DFT results

crystal; case; method; remark; lowest single-hop vacancy migration barrier, charge +2 [eV]
O-vacancy defect in low-density a-InGaZnO4 (4.75 g cm⁻³); site mean; HSE06 (relaxed in HSE06); "a learned potential made the glass; not checked against measurements"; 0.68